Simulation summary

[DFT-HSE06] Al6Zn6YGd2 [Fmmm, No. 69]: formation energy = -0.43 eV/atom
[PBEsol+SOC] SnCu2Hf2SiAsP [I2_12_12_1, No. 24]: calculated band gap = 0.00 eV
[rev-vdW-DF2] GaPt2Mg (10-10) [P6_3/mmc, No. 194], 11.0-Å-thick slab: work function = 4.69 eV
[DFT-r2SCAN] BiTl4Na4Cs4Sb3 [R3m, No. 160]: hole mass (harmonic mean over directions) = 0.460 m_e, energy of mixing from CsNaTlBi and CsNaTlSb in the R3m structure = 0.222 meV/atom
[r2SCAN+D3(BJ)-ATM] sulphotsumoite (Bi3Te2S), Cd_{Bi} (next to 3 Bi), 1/18 substitution (remark: doubtful: the moment doesn't fit the electron count, so bands are partly filled on this k-mesh): calculated gap between filled and empty levels = 0.000 eV
[DFT-PBEsol] Al3In5Sb8 [Amm2, No. 38], As_{Sb} (site 4 of 6), 1/16 substitution: calculated gap between filled and empty levels = 0.198 eV
[r2SCAN+D3(BJ)] BiSb11Te12 [C2/m, No. 12], dopants far apart: shortest distance between the two Bi atoms = 7.730 Å
[DFT-PBEsol] PtNiCu2Al6 [Cm] (remark: without LO-TO splitting): highest zone-center phonon frequency = 407 cm-1
[r2SCAN+D3(BJ)] AlIn4P3Sb2 [I-4m2, No. 119], Te_{Sb}, 1/6 substitution: calculated widest gap near the Fermi level = 0.689 eV, calculated gap between filled and empty levels = 0.000 eV
[DFT-PBEsol] Ga2Pd6Sc (010) [C2/m, No. 12], 9.0-Å-thick slab: density of states within about 0.2 eV of the Fermi level = 0.499 states/eV per atom
[DFT-HSE06] NbIr [Pmma], (100) surface, 6.8 Å film: work function = 4.54 eV
[rVV10] LaFAt2 [R3m, No. 160], 2D form, 1 monolayer: ionization energy = 5.82 eV
[DFT-HSE06] MnSbTe, Va_{Sb} (q = 0) in a sheet, 36-atom supercell (remark: doubtful): work function = 4.40 eV
[HISS] CuIr8 (100) [I4/mmm, No. 139], 4.0-Å-thick slab: work function = 4.38 eV
[MN12-L] CsKLi2Cd2O4 [Cm] (remark: doubtful): hole mass (harmonic mean over directions) = 2.000 m_e
[vdW-DF-cx] chromous bromide (001) [P4_2/mnm, No. 136], 7.5-Å-thick slab: ionization energy = 5.32 eV